DFT results

Formula & Symmetry & Theory & Width of hyperbolic range [eV] & Mean interband ε2 from 800 to 2500 nm \\
\hline
Ca4PtAu2 & R-3m & DFT (r2SCAN) & 0.00 & 47 \\
BaCo2In9 & P6/mmm & DFT (r2SCAN) & 0.00 & 41 \\
RbCu4S3 & P4/mmm, No. 123 & DFT (r2SCAN) & 0.00 & 2.5 \\
Zr5Rh4Zn & P4/mmm & DFT (r2SCAN) & 0.00 & 36 \\
CaLaNiAu & Amm2, No. 38 & DFT (r2SCAN) & 0.00 & 33 \\
Ca3Mg2Pt3In & Amm2, No. 38 & DFT (r2SCAN) & 0.00 & 33 \\
Y3InO & I4/mmm, No. 139 & DFT (r2SCAN) & 0.00 & 29 \\
Y2Ga3Al2 & Cmcm & DFT (r2SCAN) & 0.00 & 35 \\
SrMgPt2Al & I-4m2 & DFT (r2SCAN) & 0.00 & 30 \\
ScBi2 & I4/mmm, No. 139 & r2SCAN+rVV10 & 0.00 & 45 \\
Y4ZnS3 & I4/mmm, No. 139 & DFT (r2SCAN) & 0.00 & 22 \\
Hg2PaCl5 & I4/mmm, No. 139 & r2SCAN+rVV10 & 2.36 & 0.24 \\
HfTaMo14 & Cmmm, No. 65 & DFT (r2SCAN) & 0.00 & 36 \\
Ca4Au5In & P4/mmm, No. 123 & DFT (r2SCAN) & 0.00 & 32 \\
Sr2PtCu & P21/m & DFT (r2SCAN) & 0.00 & 16 \\
Pt5AgZn6 & Cmmm, No. 65 & DFT (r2SCAN) & 0.00 & 20 \\
SrLa3Ir8 & R3m, No. 160 & DFT (r2SCAN) & 0.00 & 62 \\
La2Ni4GeP3 & P4mm, No. 99 & DFT (r2SCAN) & 0.00 & 26 \\
MgNiSn & Pnma, No. 62 & DFT (r2SCAN) & 0.00 & 34 \\
YCdZn & P-62m, No. 189 & DFT (r2SCAN) & 0.00 & 26 \\
Au2BiSb & R-3m, No. 166 & r2SCAN+rVV10 & 0.00 & 39 \\
BaCaAu2In2 & P-3m1, No. 164 & DFT (r2SCAN) & 0.00 & 22 \\
CaPd2As2 & P4/nmm & DFT (r2SCAN) & 0.00 & 42 \\
BaPdIn & C2/m & DFT (r2SCAN) & 0.00 & 30 \\
Ba2Au4In2Al & I4/mmm, No. 139 & DFT (r2SCAN) & 0.00 & 31 \\
Ca2SnBi2 & P63/mmc & r2SCAN+rVV10 & 0.00 & 28 \\
YIrCu & Imma, No. 74 & DFT (r2SCAN) & 0.00 & 41 \\
HfAg4 & I4/m & DFT (r2SCAN) & 0.00 & 30 \\
hcp Fe & - & DFT (r2SCAN) & 0.00 & 16 \\
IrPd2Zn3Ga3 & P-62m, No. 189 & DFT (r2SCAN) & 0.00 & 46 \\
BaPd2Si & R-3m, No. 166 & DFT (r2SCAN) & 0.88 & 7.7 \\
Sc2MgGa2 & P4/mbm, No. 127 & DFT (r2SCAN) & 0.00 & 34 \\